crystal  symmetry  system  theory  result
trigonal Cd₅SnS₅Se  P3m1  on the lattice of Pb5SnS5Se  r²SCAN  calculated band gap 0.59 eV
trigonal Cd₃ZnS₂Te₂  P3m1  -  SevenNet-0 (machine-learned potential)  softest optical mode frequency at q = 0 (negative if unstable) 22.17 cm^-1